First-principles data

Task: estimate the DFT (r2SCAN) result for ZrNbP in Pnma.
Answer: mean phonon frequency (Zr) 173 cm-1, mean phonon frequency (Nb) 208 cm-1 and mean phonon frequency (P) 312 cm-1